Computed values

Crystal  Symmetry  Case  Method  Remark  Result
Cs2BaZn2Te4  C2/m  -  PBEsol+U  -  hole eff. mass (directional harmonic avg.) 0.615 mₑ
AgF2H  P6_3/mmc, #194  ε_biax = +1.6% in the (0001) plane  WC  -  hole eff. mass (directional harmonic avg.) 4.801 mₑ
C15H15N3O2  P-1, #2  under 2 GPa  r²SCAN+D3(BJ)  -  hole eff. mass (directional harmonic avg.) 2.297 mₑ
As2K2Sn  Ibam, #72  under uniaxial strain of +1.6% in the [010] direction, other dimensions fixed  r²SCAN  doubtful  hole eff. mass (directional harmonic avg.) 1.446 mₑ
Cs6F2O8STe  F-43m, #216  -  PBEsol  doubtful  hole eff. mass (directional harmonic avg.) 3.506 mₑ
BrH4K5  R-3m, #166  -  TPSS  doubtful  hole eff. mass (directional harmonic avg.) 2.041 mₑ
BaCaMg4P4  Cmmm, #65  -  r²SCAN  doubtful  hole eff. mass (directional harmonic avg.) 0.513 mₑ
LaLi2SSbTe3  Pm, #6  -  AM05  -  hole eff. mass (directional harmonic avg.) 0.325 mₑ
AlGeS3  P-31m, #162  -  vdW-DF3-opt2  -  hole eff. mass (directional harmonic avg.) 0.942 mₑ
GeHfO8Si2  P3, #143  ε_biax = +1.6% in the (0001) plane  TPSS  doubtful  hole eff. mass (directional harmonic avg.) 2.363 mₑ
HgMoO4  C2/c, #15  -  vdW-DF  -  hole eff. mass (directional harmonic avg.) 1.377 mₑ
AsCaO6P  P312, #149  in the CaSbAsO6 lattice  PBEsol  doubtful  hole eff. mass (directional harmonic avg.) 4.004 mₑ
Sr4MgZnSb4  Cm  -1.5% biaxial strain in the (001) plane  r²SCAN  -  hole eff. mass (directional harmonic avg.) 0.312 mₑ; strain energy 3.358 meV/atom; average in-plane stress (tensile positive) -1.064 GPa
CuGdO2  P6_3/mmc, #194  -  r²SCAN  doubtful  hole eff. mass (directional harmonic avg.) 1.375 mₑ
chalcopyrite BCuSe2  -  ε_biax = -4.5% in the (001) plane  PBEsol  -  hole eff. mass (directional harmonic avg.) 0.319 mₑ; 50th-percentile optical transition energy 4.472 eV; strain energy 34.68 meV/atom; average in-plane stress (tensile positive) -7.829 GPa
Hg2PbS3  P3m1, #156  in the PbCd2S3 lattice  GLLB-SC  doubtful  hole eff. mass (directional harmonic avg.) 0.791 mₑ